First-principles data

aluminum nitride, Os substitutional on Al, charge +3, spin 1, about C3v symmetry, nucleus: Al with 4 N at 1.86 to 2.01 Å, 3.23 Å from the atom with the most spin, mean of 3 alike
functional: DD-PBE0 on HSE06 geometries
aluminum-27 nuclear quadrupole coupling eQV_zz/h: 11.6 MHz
Voronoi atomic spin population ρ: 0.012 electrons

the reaction Ru(cymene)(tmm)* + O* → Ru(cyclo[C(C(CH3)2)CHCHC(CH3)CHCH])(tmm)* + OH* on Ru(0001) precovered with 5.0 O per nm², 1.59 nm² cell, cymene: p-cymene, tmm: trimethylenemethane
functional: rev-vdW-DF2
remark: this method missed its lab check on clean surfaces' barriers; the clean surface's cell may differ in width; the clean surface's value is doubtful
transition-state energy relative to that on the clean surface, both referenced to the gas phase: 0.93 eV

the aqueous cleavage of the Si-Si bond of SiH3-SiH3 (a cluster model of silicon) by HF, 2 further explicit waters, etchant at 1 mol/L, associative path
functional: PBE0-D3(BJ)/SMD//B3LYP-D4
remark: this method missed its lab check
G_rel of the reactant complex (RC) at 25 °C, with the infinitely separated reactants set to zero: 27.8 kJ/mol
G_rel of the 1st TS (Si–F formation with 2-fold H transfer, 25 °C, separated reactants as reference): 113.7 kJ/mol
Gibbs free energy change for forming the intermediate adduct from the separated reactants at 25 °C: 105.7 kJ/mol
Gibbs free energy of TS2 (Si–Si cleavage and H transfer) relative to the separated reactants at 25 °C: 113.2 kJ/mol
G_rel of the product complex (25 °C, reference: infinitely separated reactants): -41.0 kJ/mol

Nb2N (space group P-31m), Bi migration by the vacancy mechanism, on Nb's site, paired with a vacancy of Nb, rich limits set by the pure elements or spontaneous vacancies, ignoring other compounds
functional: PBEsol on r2SCAN geometries
remark: the same calculation in r2SCAN missed its lab check; diffusion in real samples may be far faster
Q with thermal equilibrium vacancies (Nb-rich limit): 5.82 eV
Q with thermal equilibrium vacancies (N-rich limit): 4.21 eV

hydroxylated monoclinic ZrO2(-111), with 4.5 bridging OH per nm², O atom (in C4H13HfN2O; bonded to H and Hf, and to Zr of the surface) of the adsorbed product of the step O-Hf(NMe2)3* + H2O → O-Hf(NMe2)2(OH)* + HNMe2 (earlier: Hf(NMe2)4 binds at O-H and loses NMe2 as HNMe2), coverage 0.75 per nm²
functional: PBEsol ΔSCF on r2SCAN+rVV10 geometries
remark: its lab check passed, but had no case like this; the product may have lower forms
O 1s core ionization energy (relative to the vacuum level of the surface with no adsorbate, calibrated using one experimental peak): 536.84 eV
O 1s binding energy shift relative to the substrate peak: 2.02 eV

Al(CH3CH(CH2)CH3)2* + Ti(CH3)Cl3* → Al(CH3CH(CH2)CH3)2Cl* + Ti(CH3)Cl2* on the Al-terminated Al3Ti(110) surface
functional: harmonic transition-state theory on r2SCAN+rVV10//rev-vdW-DF2
remark: the same calculation in rev-vdW-DF2 missed its lab check on barriers; may include the slab's own magnetism; only an estimate, as no saddle converged
200 °C forward rate constant per site at unit coverages, log10(k/s⁻¹): 8.4
300 °C forward rate constant per site at unit coverages, log10(k/s⁻¹): 9.1
400 °C forward rate constant per site at unit coverages, log10(k/s⁻¹): 9.7
log10 of the reverse rate constant in s⁻¹ at 300 °C, per site at unit coverages: 10.4

amorphous indium gallium zinc oxide with an atomic ratio of In:Ga:Zn = 5:1:6, O atom (bonded to 1 In and 3 Zn; 3.25 Å from the defect) at interstitial H (charge +1; as a hydroxyl; nearest metals In at 2.4 Å, Zn at 2.5 Å, In at 2.6 Å, In at 2.7 Å and In at 3.0 Å)
functional: r2SCAN meta-GGA
remark: not checked against measurements; a learned potential made the glass; without the cell's charged background, about 0.2 eV higher per unit of positive charge; with the core hole its sign may differ
initial-state O 1s core-level shift (CLS) from the mean O binding energy in the defect-free film: 0.15 eV
O 1s binding energy shift without final-state effects, relative to the same atom in the absence of the defect: 0.06 eV

capacitor at V = 0 (film: wurtzite Zn0.67Mg0.33O (0001), both electrodes: CoSi2 (111) with Si termination), 8 cation planes thick, ordered alloy with zigzag chains of the rarer cation, fluorite-type CoSi2 strained to fit the film, single domain
functional: LDA on r2SCAN+rVV10 geometries
remark: the same calculation in HSE06 missed its lab check; an electrode reconstructed; an interface reacted; a band edge is near the Fermi level in r2SCAN+rVV10, so carriers may spill into the film
conduction-band offset from the electrode Fermi level (P away from the interface): -0.49 eV
electron injection barrier at the electrode to which the polarization points: -0.21 eV
E_F − E_V at the interface that the polarisation points away from: 2.14 eV
φ_Bp at the interface where P points from the film into the electrode: 1.86 eV

monoclinic HfO2 (space group P21/c), Y on Hf's site next to a vacancy of O, charge -1, on the O site with 3 Hf at 2.04 to 2.14 Å, atom: O with 2 Hf at 1.99 to 2.09 Å and 1 Y at 2.16 Å, 2.2 Å from the defect
functional: r2SCAN meta-GGA
remark: the vacancy's electrons may be shared out unevenly
ground-state partial charge on oxygen from Bader analysis: -1.32 e
shift in the QTAIM atomic charge of O from its value in the defect-free crystal: -0.03 e

beta-Ga2O3 (space group C2/m), Re on Ga's site, charge +1, spin 3/2, on the Ga site with 6 O at a mean 2.00 Å, about Cs symmetry, nucleus: Ga with 6 O at 1.91 to 2.14 Å, 3.15 Å from the atom with the most spin, mean of 2 alike
functional: HSE06 hybrid DFT
remark: the isotropic part lacks core polarization
⁶⁹Ga principal hyperfine coupling constant (smallest in magnitude): 33.5 MHz
intermediate-magnitude principal value of the ⁶⁹Ga hyperfine tensor: 33.5 MHz
largest-magnitude principal value of the ⁶⁹Ga hyperfine tensor: 36.7 MHz

low-cristobalite SiO2(101) carrying 4.9 single (Q³) SiOH groups per 100 Å², reaction O-WF5* + glycol → O-WF4(OCH2CH2OH)* + HF (co-reactant's ligand exchange; following O-H* + WF6 → O-WF5* + HF; the grafted W is bonded to one O of the surface), simulation box cross-sectional area: 1.63 nm2
functional: transition-state theory on rev-vdW-DF2//r2SCAN+rVV10
remark: r2SCAN+rVV10 missed its lab check on barriers
log10 reaction rate (s⁻¹ per free site, from the gas, 1 Torr, 200 °C): 0.3
log10 reaction rate (s⁻¹ per free site, from the gas, 1 Torr, 300 °C): -0.2
log10 reaction rate (s⁻¹ per free site, from the gas, 1 Torr, 400 °C): -0.5
log10 of the rate constant (s⁻¹) for reaction from the adsorbed state at 100 °C: 0.7
log10 of the rate constant (s⁻¹) for reaction from the adsorbed state at 200 °C: 2.7
log10 of the rate constant (s⁻¹) for reaction from the adsorbed state at 300 °C: 4.0

titanium substituted for silicon at the (111) twin boundary in MnP-structured NiSi, 0.88 at/nm² of solute
functional: r2SCAN meta-GGA
remark: not checked against measurements
segregation energy at the most favorable site relative to the corresponding bulk NiSi site, negative if segregating: -0.43 eV